Simulation summary

DFT (PBEsol) predicts that tetragonal Ni2BaAs2 (I4/mmm) has a density of states at the Fermi level of 0.768 states/eV per atom.